1. amorphous Al2O3 with 7.2 OH per 100 Å² of surface, reaction O-H* + BuCCH → O-(BuCCH·H)* (BuCCH = 1-hexyne), slab cell with a surface area of 1.11 nm²: r2SCAN+rVV10 (remark: this method missed its lab check on barriers; one patch of a glass that a learned potential made; other bonds change too; the slab has a lower form) TS energy relative to separated reactants 0.53 eV
2. SiO2 (amorphous, OH surface density 4.1/nm²), etch step (*O)Si(OH)3 + H2O(g) → *OH + Si(OH)4(g) (H2O breaking the last Si-O back bond, with a neighbouring group of the surface as the proton's relay; once the site has reacted with 2 H2O), scission of the 1.63 Å bond at the Si with starting Si-O bonds of 1.62, 1.63, 1.63 and 1.63 Å, in-plane cell area 1.45 nm²: HSE06-D3(BJ)//r2SCAN+rVV10 (remark: not checked against measurements; one patch of a glass that a learned potential made; one site of one small amorphous model; the surface is metastable, as it has a lower form) E_ads of the reactant (negative if bound) -0.71 eV, energy of the separated products relative to the separated reactants 0.80 eV, reaction energy ΔEr (free reactants to adsorbed products, desorption excluded) -0.14 eV, E_des of the gaseous product 0.94 eV
3. anatase-type TiO2 containing 1 oxygen vacancy and 1 Ti-site Ca for every 16 formula units, cell relaxed to zero stress, most favorable configuration found, in space group Pm: r2SCAN+rVV10 (remark: not checked against measurements; functionals give different space groups) ⟨Ti–X⟩ bond length 1.933 Å, minimum bond length around Ti 1.791 Å, effective co-ordination number of titanium 5.7, maximum Ti displacement from the ideal position 0.25 Å, ⟨Ca–X⟩ bond length 2.238 Å, minimum bond length around Ca 2.122 Å
4. the aqueous equilibrium [Mo(H2O)6]³⁺ + NH3 ⇌ [Mo(NH3)(H2O)5]³⁺ + H2O: PBE0-D3(BJ)/SMD//B3LYP-D4 with no outer waters (remark: the same calculation in ωB97M-V/SMD missed its lab check; the method's mean absolute error on like measurements is 8.8 log units) log₁₀ K_bind (25 °C) 9.1